Relaxed structures from a DFT study of these cases:
- a 2-atom Nb cluster on monolayer MoTe2
- a single Nb adatom on monolayer MoTe2
- a 3-atom Nb cluster on monolayer MoTe2
- a 4-atom Nb cluster on monolayer MoTe2
- a 5-atom Nb cluster on monolayer MoTe2
- a 6-atom Nb cluster on monolayer MoTe2

They can include metastable forms and reference structures, such as a clean host or a free molecule. Learned potentials proposed many of the starting structures, and made any amorphous part.

A slab (Mo16Nb5Te32, net moment 1 μB), relaxed in r2SCAN+rVV10:
53
Lattice="14.1584 0 0 7.0792 12.2615 0 0 0 22.1" pbc="T T F"
Te 1.726 1.046 1.93
Te 10.618 10.168 1.93
Te 8.832 1.022 2.028
Te 12.37 1.029 1.968
Te 7.07 4.072 2.028
Te 10.644 4.102 1.953
Te 14.184 4.097 2.01
Te 5.301 7.147 1.975
Te 8.846 7.133 1.968
Te 12.41 7.17 2.01
Te 15.938 7.158 1.998
Te 7.064 10.209 1.961
Te 17.689 10.214 1.975
Te 5.298 1.015 2.072
Te 3.591 4.062 2.082
Te 14.162 10.275 2.082
Mo 14.15 0.006 3.745
Mo 8.85 9.186 3.745
Mo 10.473 12.177 3.721
Mo 1.762 3.019 3.812
Mo 8.911 3.101 3.771
Mo 12.384 3.074 3.774
Mo 10.624 6.123 3.774
Mo 14.18 6.143 3.805
Mo 7.069 6.162 3.776
Mo 17.713 6.169 3.801
Mo 12.345 9.212 3.812
Mo 15.968 9.19 3.801
Mo 19.458 9.19 3.769
Mo 17.72 12.237 3.776
Mo 7.098 0.065 3.876
Mo 5.375 3.05 3.876
Te 7.075 10.215 5.538
Te 5.063 0.88 5.611
Te 1.715 0.981 5.587
Te 12.407 1.016 5.559
Te 8.978 1.106 5.642
Te 3.514 4.117 5.621
Te 10.657 4.109 5.587
Te 14.151 4.082 5.582
Te 7.216 4.157 5.642
Te 12.38 7.149 5.582
Te 5.322 7.176 5.593
Te 8.853 7.172 5.559
Te 15.941 7.16 5.609
Te 10.556 10.191 5.587
Te 14.171 10.181 5.621
Te 17.724 10.218 5.593
Nb 6.94 0.246 7.404
Nb 5.453 2.823 7.404
Nb 7.969 2.557 8.058
Nb 4.739 0.693 8.59
Nb 6.573 1.751 9.756

A slab (Mo16Nb5Te32, net moment 1 μB), relaxed in PBEsol:
53
Lattice="13.9651 0 0 6.9826 12.0942 0 0 0 21.7983" pbc="T T F"
Te 1.742 1.017 1.905
Te 5.228 1 1.935
Te 8.734 1.012 1.925
Te 3.484 4.023 1.922
Te 6.98 4.019 1.925
Te 10.481 4.036 1.923
Te 13.961 4.03 1.937
Te 5.216 7.049 1.89
Te 8.729 7.041 1.899
Te 15.702 7.037 1.916
Te 17.459 10.083 1.899
Te 12.225 1.011 1.957
Te 12.219 7.093 2.015
Te 7.003 10.073 1.959
Te 10.51 10.093 1.967
Te 13.953 10.063 2.008
Mo 0.041 0.034 3.744
Mo 3.448 0.04 3.748
Mo 6.995 0.044 3.749
Mo 1.745 3.012 3.734
Mo 5.223 3.017 3.73
Mo 8.745 3.026 3.731
Mo 10.442 6.033 3.741
Mo 17.453 6.044 3.721
Mo 6.947 6.06 3.696
Mo 8.78 9.031 3.729
Mo 15.776 9.036 3.728
Mo 19.163 9.039 3.709
Mo 17.446 12.074 3.74
Mo 12.214 3.041 3.751
Mo 13.997 6.026 3.754
Mo 12.194 9.099 3.829
Te 12.221 1.004 5.534
Te 3.491 4.035 5.533
Te 6.973 4.045 5.514
Te 5.231 7.043 5.538
Te 8.699 7.037 5.515
Te 6.968 10.044 5.496
Te 14.095 10.129 5.52
Te 1.732 1.041 5.59
Te 5.225 1.012 5.554
Te 8.747 1.035 5.552
Te 10.459 4.03 5.558
Te 13.98 4.012 5.557
Te 12.216 6.952 5.626
Te 15.734 7.042 5.553
Te 17.488 10.067 5.555
Te 10.336 10.178 5.617
Nb 12.169 9.164 7.256
Nb 7.727 9.514 8.138
Nb 11.054 7.242 8.229
Nb 8.6 7.385 8.25
Nb 10.021 9.697 8.47

A slab (Mo16Nb5Te32, net moment 1 μB), relaxed in rev-vdW-DF2:
53
Lattice="14.1524 0 0 7.0762 12.2564 0 0 0 22.0907" pbc="T T F"
Te 1.764 1.033 1.949
Te 5.287 7.143 1.935
Te 8.844 7.132 1.942
Te 17.694 10.217 1.945
Te 5.302 1.014 1.979
Te 8.852 1.026 1.973
Te 12.389 1.024 1.999
Te 3.531 4.076 1.968
Te 7.072 4.072 1.968
Te 10.622 4.091 1.97
Te 14.148 4.085 1.983
Te 15.913 7.133 1.963
Te 7.095 10.208 2
Te 10.647 10.229 2.01
Te 14.145 10.2 2.045
Te 12.383 7.186 2.059
Mo 7.038 6.137 3.747
Mo 0.04 0.033 3.792
Mo 3.493 0.045 3.795
Mo 7.091 0.04 3.8
Mo 1.766 3.053 3.786
Mo 5.295 3.058 3.781
Mo 8.86 3.069 3.783
Mo 12.38 3.078 3.802
Mo 3.534 6.123 3.772
Mo 10.583 6.117 3.793
Mo 14.184 6.107 3.805
Mo 8.891 9.149 3.776
Mo 15.985 9.161 3.78
Mo 19.423 9.161 3.76
Mo 17.684 12.237 3.792
Mo 12.364 9.225 3.872
Te 5.296 1.025 5.609
Te 8.865 1.049 5.609
Te 12.387 1.016 5.593
Te 1.755 1.054 5.644
Te 3.538 4.088 5.59
Te 7.066 4.097 5.574
Te 10.601 4.083 5.613
Te 14.165 4.067 5.614
Te 5.298 7.137 5.592
Te 8.813 7.131 5.57
Te 15.945 7.136 5.61
Te 7.065 10.179 5.555
Te 17.723 10.202 5.611
Te 14.281 10.262 5.58
Te 12.378 7.059 5.691
Te 10.48 10.309 5.661
Nb 12.318 9.305 7.339
Nb 7.83 9.655 8.247
Nb 11.21 7.392 8.331
Nb 8.729 7.529 8.346
Nb 10.15 9.864 8.567

A slab (Mo16Nb5Te32, net moment 0.6 μB), relaxed in PBEsol:
53
Lattice="13.9651 0 0 6.9826 12.0942 0 0 0 21.7983" pbc="T T F"
Te 3.484 3.969 1.848
Te 15.66 7.087 1.831
Te 1.735 0.985 1.907
Te 5.255 1.021 1.941
Te 8.736 1.02 1.925
Te 12.214 1.002 1.922
Te 10.467 4.036 1.91
Te 13.952 4.027 1.898
Te 8.719 7.066 1.92
Te 12.193 7.055 1.915
Te 10.482 10.088 1.905
Te 6.981 4.104 2.045
Te 6.968 10.045 1.981
Te 13.998 10.089 1.96
Te 17.521 10.055 2.015
Te 5.232 7.03 2.063
Mo 3.491 -0.001 3.722
Mo 10.475 0.039 3.747
Mo 13.959 0.021 3.73
Mo 1.749 3.016 3.691
Mo 8.784 3.015 3.745
Mo 12.21 3.029 3.716
Mo 17.238 5.935 3.658
Mo 10.456 6.033 3.728
Mo 13.979 6.062 3.685
Mo 8.779 9.061 3.733
Mo 12.211 9.075 3.719
Mo 7.007 0.03 3.752
Mo 5.164 3.026 3.757
Mo 7.102 6.151 3.841
Mo 15.731 9.005 3.75
Mo 5.288 9.075 3.857
Te 5.01 6.884 5.446
Te 1.747 1.033 5.52
Te 5.226 1 5.545
Te 12.229 1.033 5.546
Te 13.962 4.036 5.492
Te 12.243 7.039 5.504
Te 10.509 10.102 5.541
Te 13.967 10.07 5.519
Te 8.738 1.025 5.572
Te 3.423 4.003 5.561
Te 6.991 3.988 5.552
Te 10.501 4.035 5.555
Te 15.661 7.017 5.57
Te 7.124 10.147 5.622
Te 17.403 10.127 5.591
Te 8.896 7.161 5.675
Nb 6.825 6.266 7.321
Nb 5.318 8.815 7.304
Nb 7.768 8.557 8.051
Nb 4.512 6.652 8.334
Nb 6.27 7.665 9.656

A slab (Mo16Nb5Te32, net moment 1 μB), relaxed in rev-vdW-DF2:
53
Lattice="14.1524 0 0 7.0762 12.2564 0 0 0 22.0907" pbc="T T F"
Te 3.524 4.015 1.89
Te 15.864 7.183 1.869
Te 1.759 0.992 1.952
Te 5.324 1.028 1.981
Te 8.854 1.036 1.978
Te 12.376 1.017 1.966
Te 10.607 4.094 1.959
Te 14.139 4.083 1.953
Te 8.852 7.168 1.96
Te 12.358 7.156 1.952
Te 7.069 10.179 2.028
Te 10.628 10.223 1.954
Te 14.186 10.226 2.007
Te 7.066 4.162 2.097
Te 5.3 7.116 2.105
Te 17.754 10.19 2.056
Mo 1.774 3.044 3.743
Mo 17.45 6.008 3.7
Mo 14.156 6.16 3.738
Mo 7.096 0.031 3.804
Mo 10.621 0.035 3.8
Mo 14.142 0.024 3.779
Mo 5.221 3.049 3.806
Mo 8.899 3.061 3.798
Mo 12.369 3.066 3.77
Mo 10.609 6.125 3.778
Mo 15.945 9.125 3.799
Mo 8.903 9.181 3.789
Mo 12.377 9.191 3.772
Mo 10.619 12.255 3.775
Mo 7.22 6.251 3.893
Mo 5.357 9.197 3.903
Te 14.15 4.093 5.541
Te 5.085 6.975 5.479
Te 1.769 1.04 5.578
Te 5.297 1.012 5.611
Te 8.856 1.04 5.626
Te 12.393 1.046 5.607
Te 3.466 4.052 5.613
Te 7.076 4.053 5.602
Te 10.64 4.095 5.611
Te 12.408 7.141 5.57
Te 15.868 7.113 5.625
Te 10.658 10.239 5.599
Te 14.159 10.205 5.576
Te 9.014 7.251 5.735
Te 7.209 10.274 5.663
Te 17.643 10.255 5.654
Nb 6.897 6.364 7.418
Nb 5.398 8.912 7.392
Nb 7.846 8.646 8.161
Nb 4.556 6.735 8.391
Nb 6.315 7.755 9.767

A slab (Mo16Nb6Te32), relaxed in r2SCAN+rVV10:
54
Lattice="14.1584 0 0 7.0792 12.2615 0 0 0 22.1" pbc="T T F"
Te 10.633 4.042 1.946
Te 14.17 4.007 1.941
Te 8.817 7.188 1.946
Te 10.555 10.268 1.941
Te 1.767 1.02 2.026
Te 5.29 1.026 2.009
Te 8.852 1.021 2.002
Te 12.385 1.014 2.047
Te 3.534 4.069 2.01
Te 7.084 4.09 2.023
Te 15.945 7.146 2.002
Te 5.31 7.155 2.002
Te 12.437 7.181 2.027
Te 7.071 10.219 2.047
Te 14.161 10.235 2.002
Te 17.718 10.23 1.984
Mo 10.535 6.082 3.682
Mo 0.009 0.005 3.83
Mo 7.074 0.04 3.793
Mo 5.298 3.058 3.808
Mo 8.882 3.064 3.795
Mo 12.403 3.102 3.809
Mo 15.915 3.063 3.818
Mo 14.244 5.951 3.764
Mo 3.571 6.106 3.793
Mo 7.095 6.16 3.795
Mo 8.888 9.191 3.808
Mo 15.971 9.221 3.772
Mo 19.439 9.183 3.817
Mo 12.275 9.36 3.764
Mo 17.672 12.243 3.817
Mo 10.61 12.251 3.818
Te 12.394 7.156 5.346
Te 1.777 1.026 5.621
Te 5.307 1.03 5.607
Te 8.839 1.038 5.605
Te 12.37 1.028 5.592
Te 3.545 4.081 5.607
Te 7.091 4.094 5.576
Te 10.631 4.138 5.588
Te 5.319 7.135 5.605
Te 8.899 7.138 5.588
Te 15.942 7.148 5.572
Te 7.075 10.199 5.592
Te 14.161 10.232 5.572
Te 17.683 10.209 5.634
Te 14.166 4.035 5.687
Te 10.578 10.251 5.687
Nb 13.931 6.411 7.717
Nb 12.518 8.859 7.716
Nb 11.301 6.525 7.774
Nb 15.088 8.711 7.903
Nb 12.139 7.009 9.893
Nb 14.179 8.187 9.944

A slab (Mo16Nb6Te32, net moment 2 μB), relaxed in r2SCAN+rVV10:
54
Lattice="14.1584 0 0 7.0792 12.2615 0 0 0 22.1" pbc="T T F"
Te 5.306 0.919 1.904
Te 8.931 7.224 1.883
Te 1.763 0.995 2.009
Te 8.854 1.016 2.026
Te 12.38 1.006 2.026
Te 3.485 4.097 1.966
Te 7.064 4.121 2.04
Te 10.608 4.086 2.029
Te 14.146 4.088 1.991
Te 5.282 7.168 2.002
Te 12.41 7.162 2.006
Te 15.909 7.17 2.004
Te 7.09 10.206 2.03
Te 10.632 10.222 2.003
Te 14.177 10.215 2.032
Te 17.71 10.223 2.034
Mo 5.188 2.898 3.69
Mo 7.213 6.347 3.727
Mo 7.055 0.02 3.804
Mo 8.877 3.02 3.832
Mo 15.895 3.045 3.782
Mo 12.414 3.062 3.801
Mo 14.165 6.123 3.811
Mo 17.643 6.134 3.8
Mo 10.596 6.184 3.78
Mo 5.314 9.198 3.824
Mo 8.896 9.179 3.798
Mo 12.387 9.201 3.807
Mo 15.945 9.189 3.827
Mo 7.078 12.252 3.815
Mo 10.643 12.255 3.801
Mo 17.696 12.257 3.84
Te 6.91 4.19 5.276
Te 3.544 4.042 5.533
Te 1.774 1.012 5.595
Te 5.306 1.027 5.648
Te 8.828 0.965 5.636
Te 12.4 1.026 5.618
Te 10.66 4.145 5.563
Te 14.168 4.078 5.608
Te 5.307 7.121 5.589
Te 15.916 7.146 5.624
Te 12.389 7.154 5.594
Te 7.107 10.208 5.601
Te 10.629 10.226 5.608
Te 14.155 10.217 5.596
Te 17.716 10.204 5.63
Te 8.902 7.152 5.675
Nb 8.347 3.163 7.503
Nb 6.32 5.118 7.741
Nb 5.915 2.319 8.199
Nb 4.301 3.803 8.291
Nb 10.302 4.352 8.29
Nb 8.637 5.854 8.365

A slab (Mo16Nb6Te32), relaxed in r2SCAN+rVV10:
54
Lattice="14.1584 0 0 7.0792 12.2615 0 0 0 22.1" pbc="T T F"
Te 12.406 7.17 1.946
Te 1.768 1.028 1.995
Te 5.307 1.021 1.975
Te 8.852 1.017 1.998
Te 12.395 1.007 1.972
Te 3.535 4.086 1.988
Te 7.065 4.087 1.961
Te 10.618 4.092 1.981
Te 14.16 4.083 1.979
Te 5.306 7.158 1.994
Te 15.936 7.157 1.982
Te 14.167 10.228 1.963
Te 17.71 10.215 2.001
Te 8.845 7.184 2.079
Te 7.102 10.208 2.088
Te 10.57 10.206 2.064
Mo 3.552 0.046 3.79
Mo 10.64 0.002 3.793
Mo 14.151 0.052 3.81
Mo 12.393 3.038 3.765
Mo 1.773 3.068 3.786
Mo 5.316 3.06 3.775
Mo 8.812 3.077 3.767
Mo 3.545 6.128 3.785
Mo 7.026 6.078 3.791
Mo 10.689 6.134 3.777
Mo 14.154 6.133 3.757
Mo 12.42 9.198 3.76
Mo 15.922 9.206 3.779
Mo 19.438 9.173 3.823
Mo 14.146 12.255 3.781
Mo 8.844 9.195 3.923
Te 10.639 4.059 5.542
Te 1.783 1.047 5.602
Te 5.325 1.041 5.591
Te 8.842 1.026 5.566
Te 12.374 1.05 5.608
Te 3.544 4.085 5.575
Te 7.056 4.051 5.6
Te 14.141 4.1 5.578
Te 8.852 6.961 5.632
Te 5.294 7.13 5.612
Te 15.921 7.145 5.568
Te 12.427 7.178 5.567
Te 14.169 10.217 5.579
Te 17.665 10.221 5.597
Te 6.984 10.29 5.613
Te 10.731 10.279 5.659
Nb 8.819 9.039 7.433
Nb 13.163 4.803 8.232
Nb 10.957 9.174 8.24
Nb 10.885 4.716 8.318
Nb 9.602 6.774 8.373
Nb 12.322 7.012 8.414

A slab (Mo16Nb6Te32), relaxed in r2SCAN+rVV10:
54
Lattice="14.1584 0 0 7.0792 12.2615 0 0 0 22.1" pbc="T T F"
Te 8.927 1.031 1.936
Te 1.7 1.078 1.91
Te 3.458 4.131 1.93
Te 14.175 10.134 1.946
Te 5.338 1.015 2.05
Te 12.399 1.029 2.003
Te 7.071 4.068 2.035
Te 10.625 4.103 2.001
Te 14.142 4.092 2.042
Te 5.298 7.148 2.019
Te 12.375 7.13 2.022
Te 8.849 7.161 2
Te 15.923 7.15 2.028
Te 7.09 10.232 2.029
Te 10.648 10.208 2.014
Te 17.712 10.205 1.998
Mo 3.331 0.036 3.728
Mo 14.385 12.125 3.733
Mo 14.179 0.048 3.803
Mo 1.791 3.049 3.805
Mo 8.912 3.03 3.787
Mo 12.36 3.058 3.816
Mo 5.141 3.222 3.772
Mo 3.525 6.106 3.816
Mo 10.591 6.129 3.823
Mo 14.144 6.138 3.824
Mo 7.09 6.164 3.797
Mo 8.86 9.188 3.805
Mo 12.44 9.16 3.815
Mo 15.946 9.203 3.807
Mo 19.462 9.197 3.808
Mo 17.732 12.249 3.787
Te 5.359 0.974 5.253
Te 7.067 4.08 5.544
Te 8.908 1 5.612
Te 12.394 1.011 5.602
Te 10.605 4.085 5.628
Te 14.144 4.079 5.588
Te 12.372 7.136 5.62
Te 5.308 7.155 5.597
Te 8.836 7.169 5.618
Te 15.931 7.166 5.602
Te 7.089 10.235 5.582
Te 10.646 10.249 5.564
Te 14.181 10.179 5.647
Te 17.72 10.214 5.605
Te 1.748 1.058 5.668
Te 3.46 4.124 5.697
Nb 4.143 0.297 7.599
Nb 5.303 2.647 7.616
Nb 6.714 0.216 7.798
Nb 7.856 2.5 7.884
Nb 4.841 0.865 9.892
Nb 6.781 2.046 9.994

A slab (Mo16Nb6Te32, net moment 2 μB), relaxed in r2SCAN+rVV10:
54
Lattice="14.1584 0 0 7.0792 12.2615 0 0 0 22.1" pbc="T T F"
Te 1.747 1.026 1.973
Te 5.332 1.026 1.971
Te 8.851 1.021 2.026
Te 12.387 1.02 2.026
Te 3.539 4.087 1.985
Te 7.087 4.066 1.971
Te 10.619 4.076 2.012
Te 14.151 4.065 1.971
Te 8.838 7.147 2.014
Te 12.4 7.146 2.013
Te 5.295 7.17 1.973
Te 15.943 7.17 1.971
Te 7.07 10.223 2.012
Te 10.618 10.23 2.014
Te 14.168 10.223 2.012
Te 17.698 10.22 2.026
Mo 0.014 0.007 3.81
Mo 7.065 0.008 3.809
Mo 10.618 0 3.824
Mo 3.54 0.066 3.759
Mo 5.318 3.06 3.774
Mo 8.835 3.074 3.809
Mo 12.403 3.074 3.81
Mo 15.919 3.061 3.774
Mo 7.023 6.097 3.758
Mo 10.62 6.107 3.784
Mo 14.216 6.097 3.758
Mo 17.697 6.141 3.774
Mo 5.31 9.181 3.81
Mo 8.827 9.209 3.786
Mo 12.409 9.207 3.784
Mo 15.929 9.18 3.809
Te 1.781 1.046 5.591
Te 5.299 1.046 5.591
Te 8.837 1.029 5.604
Te 12.399 1.028 5.604
Te 3.54 4.087 5.559
Te 7.053 4.084 5.591
Te 10.62 4.069 5.626
Te 14.185 4.085 5.592
Te 5.294 7.131 5.591
Te 8.759 7.1 5.573
Te 12.479 7.101 5.57
Te 15.944 7.131 5.591
Te 7.063 10.227 5.629
Te 14.175 10.227 5.626
Te 17.698 10.206 5.604
Te 10.619 10.322 5.573
Nb 10.621 6.41 7.439
Nb 9.089 9.057 7.439
Nb 12.149 9.056 7.439
Nb 11.909 7.43 9.449
Nb 9.329 7.43 9.451
Nb 10.618 9.663 9.45

A slab (Mo16Nb6Te32, net moment 1 μB), relaxed in PBEsol:
54
Lattice="13.9651 0 0 6.9826 12.0942 0 0 0 21.7983" pbc="T T F"
Te 5.247 0.939 1.84
Te 8.78 7.099 1.806
Te 1.743 0.987 1.942
Te 12.209 0.988 1.941
Te 3.445 4.035 1.874
Te 13.958 4.032 1.911
Te 5.222 7.08 1.909
Te 12.229 7.067 1.936
Te 8.732 0.999 1.971
Te 6.981 4.049 1.997
Te 10.464 4.032 1.984
Te 15.712 7.062 1.977
Te 6.992 10.063 1.975
Te 10.463 10.093 1.972
Te 13.974 10.083 1.966
Te 17.472 10.086 1.965
Mo 3.535 0.053 3.747
Mo 5.1 2.896 3.652
Mo 12.269 2.999 3.736
Mo 15.691 3.02 3.719
Mo 3.519 6.009 3.739
Mo 10.428 6.125 3.729
Mo 7.074 6.25 3.679
Mo 8.741 8.992 3.747
Mo 6.946 0.026 3.76
Mo 13.952 0.008 3.754
Mo 8.759 2.965 3.798
Mo 13.949 6.019 3.753
Mo 5.23 9.054 3.771
Mo 12.223 9.068 3.753
Mo 15.732 9.094 3.772
Mo 17.47 12.09 3.785
Te 6.823 4.125 5.256
Te 1.746 1.011 5.55
Te 3.482 3.985 5.525
Te 10.541 4.089 5.498
Te 15.721 7.035 5.535
Te 7.005 10.077 5.547
Te 10.463 10.099 5.536
Te 8.71 0.933 5.603
Te 5.247 1.049 5.63
Te 12.236 1.012 5.584
Te 13.982 4.016 5.565
Te 5.242 7.024 5.58
Te 12.212 7.057 5.558
Te 13.951 10.075 5.559
Te 17.479 10.067 5.591
Te 8.754 7.026 5.653
Nb 8.266 3.129 7.457
Nb 6.223 5.043 7.704
Nb 5.89 2.28 8.176
Nb 4.207 3.684 8.221
Nb 10.208 4.319 8.208
Nb 8.514 5.784 8.321

A slab (Mo16Nb6Te32, net moment 1 μB), relaxed in rev-vdW-DF2:
54
Lattice="14.1524 0 0 7.0762 12.2564 0 0 0 22.0907" pbc="T T F"
Te 5.314 0.957 1.889
Te 3.492 4.088 1.92
Te 8.896 7.191 1.857
Te 1.766 0.999 1.987
Te 8.849 1.01 2.009
Te 12.374 1.002 1.988
Te 7.075 4.101 2.027
Te 10.608 4.09 2.02
Te 14.145 4.088 1.954
Te 5.294 7.173 1.958
Te 12.39 7.162 1.987
Te 15.923 7.157 2.019
Te 7.086 10.197 2.016
Te 10.605 10.227 2.016
Te 14.161 10.218 2.013
Te 17.703 10.222 2.009
Mo 5.174 2.944 3.704
Mo 7.168 6.32 3.73
Mo 7.044 0.03 3.809
Mo 14.142 0.001 3.804
Mo 3.578 0.05 3.797
Mo 8.88 3.006 3.836
Mo 12.43 3.046 3.784
Mo 15.899 3.059 3.769
Mo 3.563 6.092 3.789
Mo 14.142 6.101 3.803
Mo 10.565 6.199 3.785
Mo 8.857 9.116 3.798
Mo 5.301 9.18 3.82
Mo 12.386 9.194 3.806
Mo 15.942 9.213 3.823
Mo 17.698 12.252 3.834
Te 6.927 4.172 5.321
Te 1.767 1.022 5.606
Te 12.399 1.025 5.635
Te 3.528 4.038 5.578
Te 10.673 4.135 5.559
Te 14.168 4.071 5.62
Te 5.314 7.122 5.631
Te 15.932 7.13 5.595
Te 12.379 7.153 5.613
Te 7.096 10.208 5.607
Te 10.604 10.232 5.599
Te 14.141 10.215 5.618
Te 17.711 10.203 5.647
Te 8.829 0.958 5.656
Te 5.318 1.065 5.685
Te 8.868 7.121 5.711
Nb 8.344 3.159 7.574
Nb 6.309 5.094 7.791
Nb 5.94 2.322 8.293
Nb 4.257 3.759 8.321
Nb 10.31 4.34 8.315
Nb 8.617 5.824 8.445

A slab (Mo16Nb6Te32, net moment 2 μB), relaxed in PBEsol:
54
Lattice="13.9651 0 0 6.9826 12.0942 0 0 0 21.7983" pbc="T T F"
Te 1.724 1.013 1.912
Te 5.258 1.013 1.911
Te 3.491 4.032 1.927
Te 6.989 4.011 1.911
Te 10.474 4.017 1.94
Te 13.958 4.011 1.912
Te 5.222 7.071 1.912
Te 15.725 7.071 1.911
Te 6.97 10.086 1.94
Te 13.978 10.086 1.94
Te 8.728 1.008 1.966
Te 12.22 1.008 1.968
Te 8.719 7.05 1.957
Te 12.229 7.049 1.957
Te 10.474 10.09 1.957
Te 17.457 10.078 1.967
Mo 3.492 0.066 3.711
Mo 5.246 3.018 3.725
Mo 15.701 3.018 3.726
Mo 6.926 6.014 3.711
Mo 10.475 6.006 3.733
Mo 14.022 6.014 3.712
Mo 17.456 6.058 3.725
Mo 8.693 9.092 3.733
Mo 12.255 9.091 3.732
Mo 0.018 0 3.757
Mo 6.964 0.002 3.756
Mo 10.474 0 3.771
Mo 8.718 3.039 3.756
Mo 12.229 3.039 3.757
Mo 5.246 9.054 3.757
Mo 15.703 9.054 3.756
Te 3.491 4.032 5.52
Te 8.643 7.005 5.512
Te 12.305 7.006 5.513
Te 10.474 10.177 5.513
Te 1.756 1.03 5.553
Te 5.227 1.03 5.553
Te 8.716 1.015 5.556
Te 12.232 1.015 5.556
Te 6.958 4.029 5.552
Te 10.473 4.003 5.593
Te 13.989 4.029 5.553
Te 5.223 7.035 5.553
Te 15.725 7.035 5.553
Te 6.959 10.092 5.595
Te 13.99 10.093 5.592
Te 17.457 10.064 5.556
Nb 10.473 6.303 7.388
Nb 8.952 8.94 7.389
Nb 11.998 8.942 7.387
Nb 9.19 7.318 9.38
Nb 11.763 7.319 9.377
Nb 10.476 9.547 9.378

A slab (Mo16Nb6Te32, net moment 2 μB), relaxed in rev-vdW-DF2:
54
Lattice="14.1524 0 0 7.0762 12.2564 0 0 0 22.0907" pbc="T T F"
Te 1.748 1.026 1.955
Te 5.328 1.026 1.955
Te 8.846 1.021 2.012
Te 12.383 1.021 2.012
Te 3.538 4.085 1.976
Te 7.083 4.065 1.955
Te 10.614 4.069 1.984
Te 14.146 4.066 1.955
Te 8.835 7.144 1.998
Te 12.394 7.144 1.998
Te 5.293 7.165 1.955
Te 15.936 7.165 1.955
Te 7.062 10.222 1.984
Te 10.614 10.226 1.998
Te 14.166 10.222 1.984
Te 17.691 10.214 2.012
Mo 0.018 0.002 3.807
Mo 7.058 0.002 3.807
Mo 10.614 0 3.823
Mo 3.538 0.067 3.76
Mo 5.32 3.056 3.776
Mo 8.834 3.079 3.807
Mo 12.395 3.079 3.807
Mo 15.908 3.057 3.776
Mo 7.018 6.095 3.76
Mo 10.615 6.088 3.779
Mo 14.211 6.095 3.76
Mo 17.69 6.144 3.776
Mo 5.315 9.175 3.807
Mo 8.81 9.213 3.779
Mo 12.418 9.212 3.779
Mo 15.914 9.175 3.807
Te 1.78 1.043 5.61
Te 5.297 1.043 5.61
Te 8.832 1.029 5.615
Te 12.397 1.029 5.615
Te 3.538 4.085 5.573
Te 7.052 4.084 5.61
Te 10.614 4.06 5.65
Te 14.177 4.084 5.61
Te 5.294 7.13 5.61
Te 8.764 7.103 5.572
Te 12.464 7.103 5.572
Te 15.935 7.13 5.61
Te 14.175 10.226 5.65
Te 17.691 10.198 5.615
Te 10.614 10.307 5.572
Te 7.054 10.226 5.65
Nb 10.614 6.399 7.466
Nb 9.08 9.056 7.467
Nb 12.149 9.057 7.466
Nb 9.315 7.421 9.464
Nb 11.916 7.42 9.462
Nb 10.615 9.672 9.464
